Computed values

We ran HSE06 on r²SCAN geometries on an H atom (of a hydroxyl; nearest O at 0.994 and 3.28 Å; its O has Ga at 1.91 Å (which has 4 O), Zn at 1.93 Å (3 O); H at 1.54 Å) at two interstitial H from a split H2 (charge 0; as one H on metal and a hydroxyl; the metals nearest to either H are Zn at 1.6 Å, Ga at 2.5 Å, Zn at 2.5 Å, Ga at 3.2 Å and In at 3.7 Å) in amorphous InGaZnO$_4$ with a low mass density of 4.75 g cm⁻³ (remark: such values missed their lab check, which had only other elements; a learned potential made the glass) and found that its C_Q(²H) is 0.220 MHz and its EFG asymmetry parameter η is 0.07.
When an H atom (neighbours Zn at 1.60 Å (which has 3 O), Ga at 1.77 Å (4 O); nearest O at 2.37 and 2.58 Å) at interstitial H (charge -1; as H on metal; nearest metals Zn at 1.6 Å, Ga at 1.8 Å, In at 2.8 Å, In at 3.1 Å and In at 3.3 Å) in amorphous indium gallium zinc oxide with an atomic ratio of In:Ga:Zn = 2:1:2 is calculated with LAK on r²SCAN geometries (remark: such values missed their lab check, which had only other elements; a learned potential made the glass; usually not the lowest form at this charge), the C_Q(²H) is 0.066 MHz and the EFG asymmetry parameter η is 0.41.
When an H atom (neighbours Zn at 1.55 Å (which has 3 O), Zn at 1.83 Å (4 O), Zn at 2.13 Å (4 O); nearest O at 2.14 and 2.52 Å) at interstitial H (charge -1; as H on metal; nearest metals Zn at 1.5 Å, Zn at 1.8 Å, Zn at 2.1 Å, Zn at 2.7 Å and Zn at 3.1 Å) in amorphous ternary oxide containing indium and zinc in a mole ratio of 1 to 3 is calculated with r²SCAN (remark: such values missed their lab check, which had only other elements; a learned potential made the glass; usually not the lowest form at this charge), the C_Q(²H) is 0.073 MHz and the EFG asymmetry parameter η is 0.43.
When an H atom (neighbours Ga at 1.77 Å (which has 4 O), In at 1.88 Å (5 O); nearest O at 2.42 and 2.50 Å; H at 2.00 Å) at an O vacancy holding two H (charge 0; as two H on metals; the missing O was bonded to 1 In and 2 Ga; nearest metals Ga at 2.0 Å, Ga at 2.1 Å, In at 2.4 Å, In at 2.9 Å and Ga at 3.6 Å) in amorphous In-Ga oxide (In:Ga = 2:1) is calculated with LAK on r²SCAN geometries (remark: such values missed their lab check, which had only other elements; a learned potential made the glass), the C_Q(²H) is 0.049 MHz and the EFG asymmetry parameter η is 0.55.
When an H atom (of a hydroxyl; nearest O at 0.984 and 1.82 Å; its O has In at 2.19 Å (which has 5 O), In at 2.22 Å (6 O), In at 2.44 Å (6 O)) at interstitial H (charge -1; as a hydroxyl; nearest metals In at 2.5 Å, In at 2.6 Å, In at 2.6 Å, In at 2.8 Å and In at 2.9 Å) in amorphous ternary oxide containing indium and zinc in a mole ratio of 5 to 1 is calculated with HSE06 on r²SCAN geometries (remark: such values missed their lab check, which had only other elements; a learned potential made the glass; it may ionize in a larger cell; metals trap two of the electrons, and in HSE06 such forms are almost never as stable as charge +1), the C_Q(²H) is 0.241 MHz and the EFG asymmetry parameter η is 0.07.
When an H atom (of a hydroxyl; nearest O at 0.979 and 2.01 Å; its O has Ga at 2.04 Å (which has 5 O), Zn at 2.08 Å (4 O)) at interstitial H (charge +1; as a hydroxyl; nearest metals Ga at 2.4 Å, Zn at 2.5 Å, Zn at 2.6 Å, Zn at 2.8 Å and Ga at 2.9 Å) in amorphous ternary oxide containing gallium and zinc in a mole ratio of 1 to 2 is calculated with LAK on r²SCAN geometries (remark: such values missed their lab check, which had only other elements; a learned potential made the glass; includes a lasting rearrangement of the glass), the C_Q(²H) is 0.253 MHz and the EFG asymmetry parameter η is 0.07.
We ran LAK on r²SCAN geometries on an H atom (neighbours In at 1.96 Å (which has 5 O), In at 2.00 Å (5 O); nearest O at 2.73 and 2.89 Å) at an O vacancy with one H 4.4 Å away (charge -1; as H on metal; the missing O was bonded to 3 In; the metals nearest to the vacant site are In at 1.5 Å, In at 2.2 Å, Ga at 2.5 Å, In at 2.7 Å and In at 3.5 Å) in amorphous indium gallium zinc oxide with an atomic ratio of In:Ga:Zn = 3:1:2 (remark: such values missed their lab check, which had only other elements; a learned potential made the glass; it may ionize in a larger cell; metals trap two of the electrons, and in HSE06 such forms are almost never as stable as charge +1; includes a lasting rearrangement of the glass) and found that its C_Q(²H) is 0.055 MHz and its EFG asymmetry parameter η is 0.12.
We ran HSE06 on r²SCAN geometries on an H atom (neighbours Ga at 1.58 Å (which has 4 O), Ga at 1.93 Å (4 O); nearest O at 2.26 and 2.34 Å) at interstitial H (charge -1; as H on metal; nearest metals Ga at 1.6 Å, Ga at 1.9 Å, Ga at 2.6 Å, Ga at 2.9 Å and Ga at 3.0 Å) in amorphous ternary oxide containing indium and gallium in a mole ratio of 1 to 5 (remark: such values missed their lab check, which had only other elements; a learned potential made the glass; usually not the lowest form at this charge) and found that its C_Q(²H) is 0.069 MHz and its EFG asymmetry parameter η is 0.50.
We ran LAK on r²SCAN geometries on an H atom (of a hydroxyl; nearest O at 0.971 and 2.04 Å; its O has Ga at 1.91 Å (which has 5 O), Zn at 2.07 Å (5 O)) at interstitial H (charge +1; as a hydroxyl; nearest metals Ga at 2.3 Å, Ga at 2.4 Å, Zn at 2.5 Å, Zn at 2.9 Å and Ga at 3.1 Å) in amorphous indium gallium zinc oxide with an atomic ratio of In:Ga:Zn = 1:3:2 (remark: such values missed their lab check, which had only other elements; a learned potential made the glass; includes a lasting rearrangement of the glass) and found that its C_Q(²H) is 0.276 MHz and its EFG asymmetry parameter η is 0.08.
When an H atom (of a hydroxyl; nearest O at 0.967 and 2.25 Å; its O has Ga at 1.89 Å (which has 4 O), Ga at 2.10 Å (6 O)) at interstitial H (charge -1; as a hydroxyl; nearest metals Ga at 2.4 Å, Ga at 2.5 Å, Ga at 2.8 Å, Ga at 3.0 Å and Ga at 3.2 Å) in amorphous ternary oxide containing gallium and zinc in a mole ratio of 5 to 1 is calculated with r²SCAN (remark: such values missed their lab check, which had only other elements; a learned potential made the glass; metals trap two of the electrons; includes a lasting rearrangement of the glass), the C_Q(²H) is 0.294 MHz and the EFG asymmetry parameter η is 0.08.
When an H atom (neighbours Ga at 1.79 Å (which has 3 O), In at 1.94 Å (5 O); nearest O at 2.59 and 2.61 Å) at an O vacancy holding one H (charge -1; as H on metal; the missing O was bonded to 2 Ga; nearest metals Ga at 1.4 Å, Ga at 1.7 Å, Ga at 2.6 Å, In at 2.9 Å and In at 3.5 Å) in amorphous ternary oxide containing indium and gallium in a mole ratio of 1 to 2 is calculated with r²SCAN (remark: such values missed their lab check, which had only other elements; a learned potential made the glass; metals trap two of the electrons, and in HSE06 such forms are almost never as stable as charge +1), the C_Q(²H) is 0.047 MHz and the EFG asymmetry parameter η is 0.45.
We ran LAK on r²SCAN geometries on an H atom (neighbours In at 1.77 Å (which has 4 O), In at 2.26 Å (5 O); nearest O at 2.76 and 2.83 Å) at an O vacancy holding two H (charge +2; as one H on metal and a hydroxyl; the missing O was bonded to 4 In; nearest metals In at 2.1 Å, In at 2.3 Å, In at 2.3 Å, In at 2.7 Å and Zn at 3.7 Å) in amorphous ternary oxide containing indium and zinc in a mole ratio of 2 to 1 (remark: such values missed their lab check, which had only other elements; a learned potential made the glass) and found that its C_Q(²H) is 0.066 MHz and its EFG asymmetry parameter η is 0.11.
We ran r²SCAN on an H atom (neighbours In at 1.99 Å (which has 4 O), In at 2.02 Å (5 O), In at 2.17 Å (5 O); nearest O at 2.43 and 2.66 Å; H at 2.12 Å) at an O vacancy holding two H (charge 0; as two H on metals; the missing O was bonded to 4 In; nearest metals In at 2.0 Å, In at 2.2 Å, In at 2.3 Å, In at 2.4 Å and In at 3.3 Å) in glassy In$_2$O$_3$ (remark: such values missed their lab check, which had only other elements; a learned potential made the glass) and found that its C_Q(²H) is -0.020 MHz and its EFG asymmetry parameter η is 0.85.